{"compound": "Rb2NaZnF6", "space_group": "Fm-3m", "method": "HSE06 hybrid DFT", "remark": "without LO-TO splitting", "highest phonon wavenumber at q = 0 (without LO–TO splitting) [cm⁻¹]": 434}
{"compound": "Ba2Ga2Al2Se7S", "space_group": "Cm", "method": "DFT-LDA", "remark": "doubtful: it includes the strain energy of another functional's geometry", "mixing energy relative to BaGaAlS4 and BaGaAlSe4 in the P4/nbm structure [meV atom⁻¹]": 2.040}
{"compound": "WCo2", "space_group": "Fd-3m", "system": "on the lattice of TaCo2", "method": "PBEsol+SOC", "DOS within ~0.2 eV of E_F [states/eV per atom]": 1.734, "largest atomic spin magnetic moment [μB]": 0.784, "largest absolute orbital contribution to an atom's magnetic moment [μB]": 0.072}
{"compound": "CsRbK4Te2H2", "space_group": "I4/mmm", "method": "AM05", "theoretical minimum direct band gap [eV]": 2.378}